Calculations on UMoB4 (uranium molybdenum boride) in Cmmm with r2SCAN (remark: doubtful) yield a spin polarization around the Fermi energy of 24.69 % and a maximum local spin moment of 1.709 μ_B.